Computed values

[LDA] Ag2CdSiSe2Te2 in Fmm2, (110) surface, 9.1 Å film: CBM depth below vacuum = 4.47 eV